Task: estimate the r²SCAN+rVV10 result for CsTbHgSe3 (space group Cmcm).
Answer: mean net atomic charge of Cs from Bader analysis 0.81 e, mean net atomic charge of Tb from Bader analysis 1.90 e, mean net atomic charge of Hg from Bader analysis 0.23 e and mean net atomic charge of Se from Bader analysis -0.98 e

Task: estimate the r²SCAN+rVV10 result for Sn$_{2}$AuSb (space group R3m).
Answer: NN Au–Sn separation 2.68 angstrom and NN Sn–Sb separation 2.84 angstrom

Task: estimate the r²SCAN+rVV10 shifted to the HSE06 gap result for C$_{24}$H$_{26}$N$_{4}$O$_{6}$S$_{2}$ (space group P-1).
Answer: refractive index n for 589 nm light polarised at 44° to the c axis 1.57, refractive index for 589 nm light polarised at an angle of 24° to the a-axis 1.93 and refractive index n at 24° from [010] (λ = 589 nm) 2.56

Task: estimate the r²SCAN+rVV10 result for Pt$_{4}$BiTe$_{8}$ (space group R-3m).
Answer: unscreened Drude plasma frequency ħω_p 3.05 eV, unscreened plasma energy (minimum over polarisation directions) 2.80 eV, lowest volume plasmon energy E$_{p}$ 7.66 eV, plasmonic quality factor −ε$_{1}$/ε$_{2}$ at 633 nm 0.17, solar absorptance of an opaque sample 43 % and luminous transmittance of a 10 nm thick film 25 %

Task: estimate the r²SCAN + SOC result for RhCaTlF$_{6}$ (space group Imma).
Answer: magnitude of the valence-band spin splitting 0.00 meV, spin-splitting parameter α of the valence band 0.00 eV Å, conduction-band spin splitting 0.00 meV and conduction-band spin-splitting coefficient α 0.00 eV Å

Task: estimate the r²SCAN+rVV10 shifted to the HSE06 gap result for C11H15FN2O5 (space group C2).
Answer: static index of refraction (electronic only) 1.62, high-frequency dielectric constant ε$_{∞}$ 2.64, refractive index n (λ = 589 nm) 1.65, birefringence Δn at long wavelengths 0.143, birefringence at 589 nm 0.171 and Abbe value 32

Q: What does DFT-r2SCAN give for ZnY$_{3}$C (space group Pm-3m)?
A: The interband imaginary permittivity ε″ at 3 eV is 12 and the interband imaginary permittivity ε″ at 5 eV is 5.7.

Task: estimate the DFT-r2SCAN result for CaRhIr (space group Imma).
Answer: 11 component of the elastic stiffness tensor in Voigt notation 265 GPa, 12 component of the elastic stiffness tensor in Voigt notation 101 GPa, 13 component of the elastic stiffness tensor in Voigt notation 142 GPa, 22 component of the elastic stiffness tensor in Voigt notation 245 GPa, 23 component of the elastic stiffness tensor in Voigt notation 109 GPa and 33 component of the elastic stiffness tensor in Voigt notation 222 GPa

Task: estimate the DFT-r2SCAN result for Nb$_{2}$Ti$_{4}$Hf (space group R-3m).
Answer: formation energy 0.1 eV atom⁻¹

Task: estimate the DFT-r2SCAN result for AlFeMoLi (space group F-43m).
Answer: mean net atomic charge of Li from Bader analysis 0.81 e, mean net atomic charge of Mo from Bader analysis -0.09 e, mean net atomic charge of Fe from Bader analysis -2.12 e and mean net atomic charge of Al from Bader analysis 1.40 e

Task: estimate the DFT-HSE06 result for monoclinic barium disilicate.
Answer: calculated band-gap energy 6.6 eV

Q: What does DFT-r2SCAN give for Co$_{3}$FeMn$_{4}$ (space group Immm)?
A: The B$_{0}$ is 150 GPa.

Task: estimate the DFT-r2SCAN result for Ir$_{2}$LaSrGe$_{4}$ (space group Amm2).
Answer: interband imaginary permittivity ε″ at 3 eV 8.7 and interband imaginary permittivity ε″ at 5 eV 7.7

Task: estimate the DFT-r2SCAN result for In$_{2}$Au$_{9}$La (space group R-3m).
Answer: real permittivity ε′ at 633 nm -8.4 and ε$_{2}$ at 633 nm 13

Q: What does DFT-r2SCAN give for LaBaF$_{5}$ (space group C2/c)?
A: The number of 5p electrons per barium atom in filled states is 5.9, the centroid of the occupied Ba 5p PDOS (E$_{VBM}$ = 0) is -8.30 eV, the number of 5d electrons per lanthanum atom in filled states is 0.9, the centroid of the occupied La 5d PDOS (E$_{VBM}$ = 0) is -1.73 eV, the number of 4f electrons per lanthanum atom in filled states is 0.2 and the centroid of the occupied La 4f PDOS (E$_{VBM}$ = 0) is -0.97 eV.

Q: What does DFT-r2SCAN give for Sn$_{3}$Co$_{2}$Sc$_{3}$ (space group Cmcm)?
A: The absolute local spin moment on Co including SOC is 1.14 μB.